First-principles data

[DFT-PBEsol] Co_Al substitutional defect at the coincidence interface between Al₃Sc(111) and O-terminated SiO₂(0001) (α-quartz), one impurity atom per 0.87 nm², near-coincidence match of 3:4 surface cells, in-plane rotation 30°, misfit accommodated by straining SiO₂ 1.7% and 1.7% (remark: not checked against measurements; an idealized interface, with no sites tried inside the SiO2; the partner has distorted; a lower structure may exist; the solute relaxes over 1 Å off that site): segregation energy from a substitutional site in bulk Al3Sc (negative if bound) (most stable site) = -1.06 eV
[RPBE] S_Sc substitutional defect at the coincidence-site interface of Al₃Sc(111) and Ta-terminated WC-structured TaN(0001), one impurity atom per 0.87 nm², near-coincidence match of 1:4 surface cells, in-plane rotation 0°, misfit accommodated by straining TaN -1.6% and -1.6% (remark: not checked against measurements; an idealized interface, with no sites tried inside the TaN): segregation energy from a substitutional site in bulk Al3Sc (negative if bound) (most stable site) = -1.32 eV
[DFT-r2SCAN] S_Al at the Σ5 (310)[001] STGB in L1₂ Al₃Sc, one solute per 1.06 nm² of boundary area (remark: not checked against measurements): segregation energy from a substitutional site in bulk Al3Sc (negative if bound) (most stable site) = -1.93 eV
[DFT-r2SCAN] Cu_Al substitutional defect at the coincidence-site interface of Al₃Sc(111) and TiN(111), the latter Ti-terminated, one impurity atom per 0.87 nm², near-coincidence match of 1:4 surface cells, in-plane rotation 0°, misfit accommodated by straining TiN -3.4% and -3.4% (remark: not checked against measurements; an idealized interface, with no sites tried inside the TiN): segregation energy from a substitutional site in bulk Al3Sc (negative if bound) (most stable site) = 0.21 eV
[DFT-r2SCAN] substitutional Cl on the Sc site at the Al₃Sc(111)/Ru(0001) coincidence interface, one solute atom per 0.87 nm², with Ru strained 2.7% and 2.7% to fit a 3:13 surface-cell match at 16.1° rotation (remark: not checked against measurements; an idealized interface, with no sites tried inside the Ru): segregation energy from a substitutional site in bulk Al3Sc (negative if bound) (most stable site) = -1.28 eV